DFT results

[r²SCAN] Sr2MgRh4Bi3 (P-4m2): formation energy = -0.50 eV/atom
[r²SCAN] tetragonal Pd4PtAu3 (#139): bulk modulus = 181 GPa
[r²SCAN+rVV10] Ca3As2 (P-3m1): electron density of states mass = 1.2 m_e, effective density of conduction states at 300 K = 3.3e+19 per cm³, distance to the next conduction band = 1.13 eV, hole mass = 0.57 m_e, hole density of states mass = 0.92 m_e, effective density of valence states at 300 K = 2.2e+19 per cm³
[r²SCAN] orthorhombic CaRuZn (#74): elastic constant (C11) = 211 GPa, elastic constant (C12) = 59.4 GPa, elastic constant (C13) = 78.2 GPa, elastic constant (C22) = 129 GPa, elastic constant (C23) = 80.8 GPa, elastic constant (C33) = 145 GPa
[r²SCAN shifted to the HSE06 gap] ThOs4P12 (Im-3): refractive index at long wavelengths = 4.01, electronic permittivity = 16.1, refractive index at 589 nm = 5.14, onset of direct absorption at 1 per μm = 1.73 eV, calculated onset above band gap = 1.02 eV, onset of direct absorption at 10 per μm = 2.10 eV
[r²SCAN+U] orthorhombic CaLaCr2O6 (#31): electron mass (along b) = 1.3 m_e, electron mass (along c) = 1.4 m_e, electron mass (along a) = 36 m_e
[r²SCAN + spin-orbit coupling] tetragonal Zn2SiS4 (#121): valence spin splitting = 0.00 meV, conduction spin splitting = 0.00 meV
[r²SCAN+rVV10] monoclinic Ba3Sb2Se7 (#15): distance to the next valence band = 0.00 eV